Simulation summary

reaction Mo((CH3)3CN)2(N(CH3)2)2* → Mo(CH3C(CH2)(CH3)N)((CH3)3CN)(N(CH3)2)2* + H* on Mo(110) precovered with 2.3 (CH3)3CN per nm², A = 1.75 nm² by r2SCAN+rVV10//rev-vdW-DF2 (remark: the same calculation in rev-vdW-DF2 missed its lab check on clean surfaces' barriers) => ETS − EIS, with the adsorbed reactant as initial state 0.75 eV
decomposition step of surface-bound cyclic CCH2CHCHCCH2CHCH to cyclic CCH2CHCHCCHCHCH plus adsorbed H on Rh(100) by RPBE//rev-vdW-DF2 => ETS − EIS, with the adsorbed reactant as initial state 0.63 eV